Hf(HI)(NH)I3 on the Hf/N-terminated (100) surface of HfN by rev-vdW-DF2 (remark: the program warned about an electronic state; some starts fell apart, so it may be short-lived) → shortest bond from adsorbate Hf to surface N 2.19 Å, shortest bond from adsorbate Hf to surface Hf 3.09 Å, shortest bond from adsorbate I to surface Hf 2.97 Å, shortest bond from adsorbate N to surface Hf 2.11 Å, longest Hf-I bond length within the adsorbate 3.20 Å, I-H bond length within the adsorbate 1.64 Å